With DFT-HSE06, we obtain for rhombohedral ordered LiSn0.5Ge0.5Br3 (space group R3, No. 146) a calculated band gap of 3.64 eV. Calculations on PtSe2 (space group Pnma) with DFT-HSE06 yield a calculated band gap of 0.32 eV. As measured, PtSe2 (1T, P-3m1) has a band gap of 0.62 eV (film, bilayer, scanning tunneling spectroscopy). Calculations on orthorhombic CaSc2Ga4 (space group Immm, No. 71) with DFT-r2SCAN yield a calculated band gap of 0.00 eV. With DFT-HSE06, we obtain for cubic Mg6ZrO8 (space group Fm-3m, No. 225) a calculated band gap of 6.21 eV. Calculations on CaMnPtGe2 (space group I-4m2) with DFT-r2SCAN yield a calculated band gap of 0.00 eV. With DFT-HSE06, we obtain for Na3NiRh3S8 (space group R-3m) a calculated band gap of 1.34 eV. Calculations on monoclinic C3H3N3O2 (space group P21/c, No. 14) with DFT-HSE06 yield a calculated band gap of 3.38 eV. Calculations on rhombohedral Sc8ZrN6 (space group R-3, No. 148) with DFT-HSE06 yield a calculated band gap of 0.00 eV.